Computed values

r²SCAN+U+rVV10 run on V2NiF12 (R-3) finished: formation energy = -2.7 eV/atom
r²SCAN+rVV10 run on CdMg2Te3 (Pnnm) finished: formation energy = -0.8 eV/atom
DFT-r2SCAN run on Fe2CaSi2 (I4/mmm) finished: formation energy = -0.4 eV/atom
DFT-r2SCAN run on Mo2W2C3 (Pmn21) finished: formation energy = -0.1 eV/atom
DFT-r2SCAN run on PtNi14Sc6Si7 (R3m) finished: formation energy = -0.8 eV/atom
DFT (LDA) run on Zn17ScLa17GeSi18 (Pmm2) finished: formation energy = -0.7 eV/atom
DFT-r2SCAN run on Ag35Th (P-6m2) finished: formation energy = 0.0 eV/atom
DFT-HSE06 run on Mg2TiGeO6 (R3) finished: formation energy = -2.6 eV/atom
r²SCAN+rVV10 run on Cu9Sn6Sb2 (P-3m1) finished: formation energy = 0.0 eV/atom
r²SCAN+rVV10 run on Sn5Cu5Sc4Na2K (P3m1) finished: formation energy = -0.4 eV/atom
DFT-r2SCAN run on Ag3Ni2Mn (Fd-3m) finished: formation energy = 0.1 eV/atom
rev-vdW-DF2 run on MoBSe3 (P-3m1) finished: formation energy = -0.5 eV/atom
DFT-r2SCAN run on TlInB2O6 (R32) finished: formation energy = -2.0 eV/atom
DFT-r2SCAN run on Sc7O6N3 (P-31m) finished: formation energy = -3.1 eV/atom
DFT-HSE06 run on Ti4Rb5O6F9 (Cm) finished: formation energy = -3.1 eV/atom
r²SCAN+rVV10 run on CdPtO4H2 (P21/c) finished: formation energy = -1.0 eV/atom